C11H18N8O3 (space group Pmn21) by r²SCAN+rVV10 => cell volume per atom 9.0 Å3/atom
Ti2MoIr (space group P4/mmm, #123) by r²SCAN => first-neighbor distance r(Ti–Ir) 2.70 angstrom, first-neighbor distance r(Ti–Mo) 2.70 angstrom
InTa4Se4S4 (space group F-43m) by r²SCAN => asymmetry parameter of the electric field gradient at Se 0.00, principal component of the electric field gradient at the sulfur site -0.53 ×10²¹ V/m², asymmetry parameter of the electric field gradient at S 0.00, absolute value of the nuclear quadrupole coupling constant of sulfur 0.890 MHz, highest ν_NQR(S) 0.445 MHz
GdSc3(BO3)4 (space group R32, #155) by r²SCAN => hole eff. mass (ab plane) 3.2 m_e, c-axis hole effective mass 3.3 m_e
ScBeB4 (space group Pbam, #55) by r²SCAN => plasma frequency 4.74 eV, root mean square (RMS) electron velocity on the Fermi surface 8.48 ×10⁵ m/s, ρλ 20.0 ×10⁻¹⁶ Ω m², plasma frequency along the direction where it is lowest 3.04 eV, highest plasma frequency ω_p in any direction 6.96 eV, ρλ product along the best axis 9.70 ×10⁻¹⁶ Ω m²
LaScAs (space group P4/nmm, #129) by r²SCAN+rVV10 => absolute value of the nuclear quadrupole coupling constant of scandium 5.08 MHz, highest ν_NQR(Sc) 1.09 MHz, principal component of the electric field gradient at the arsenic site 3.31 ×10²¹ V/m², asymmetry parameter of the electric field gradient at As 0.00, absolute value of the nuclear quadrupole coupling constant of arsenic 24.9 MHz, highest ν_NQR(As) 12.4 MHz
K3InNp2S6 (space group C2/m) by r²SCAN+rVV10 => mean Bader charge on potassium atoms 0.80 e, mean Bader charge on indium atoms 1.41 e, mean Bader charge on neptunium atoms 1.89 e, mean Bader charge on sulfur atoms -1.27 e
In2SbAs (space group I-42d), 121Sb Mössbauer spectrum by r²SCAN+rVV10 => Sb isomer shift relative to InSb 0.51 mm/s, Sb quadrupole coupling constant 0.58 mm/s, principal component of the electric field gradient at the antimony site -1.33 ×10²¹ V/m², asymmetry parameter of the electric field gradient at Sb 0.00